DFT results

formula & space group & theory & lattice parameter along the a axis [Å] & lattice constant c [Å] \\
\hline
Ga$_6$AlAsSb$_6$ & #160 & DFT-r2SCAN & 4.299 & 73.66 \\